Calculated properties

Within r2SCAN on HSE06 geometries, a pair made of a N substitutional on O and an interstitial H atom in HfO2 (hafnium oxide) (Pca21) (charge -1, spin 1/2, on the O site with 3 Hf at a mean 2.10 Å, about C1 symmetry) (remark: this charge is never the stable one; the electron may be partly the host's own) is found to have a total hydrogen spin population of 0.01 electrons, a total hafnium spin population of 0.64 electrons, a total nitrogen spin population of 0.00 electrons and a total oxygen spin population of 0.35 electrons.

A Hf atom (bonded to 4 I, and to 2 O of the surface) of intact adsorbed HfI4 on amorphous SiO2 with 2.1 OSiMe3 and 2.1 OH per nm² (coverage 0.69 per nm²) was studied in r2SCAN+rVV10 (remark: one small patch, and a learned potential made the glass; the surface is metastable, as it has a lower form), where its min. Hf-I bond distance equals 2.70 angstrom, its max. Hf-I bond distance equals 2.80 angstrom, its shortest Hf–O_surf bond distance equals 2.30 angstrom, its longest adsorbate–surface Hf–O bond equals 2.39 angstrom and its height above the topmost non-hydrogen atom of the adsorbate-free surface equals -1.4 angstrom.